At the r²SCAN level, the (0 1 0) surface plane of dicopper tin trisulfide (Cu2SnS3) (Imm2) (22.8 Å thick film) shows an electron work function of 4.84 eV. At the PBEsol level, the (010) surface of Pd2SnP (Pnma) (9.2 Å film) shows an electron work function of 4.68 eV. At the r²SCAN level, the K1 S2 Ti1(11-20) surface (R3m) (5.3 Å thick film) shows an electron work function of 3.02 eV. According to LDA, the (010) surface of ScTa2Ru (Immm) (4.5 Å film) has an electron work function of 3.70 eV.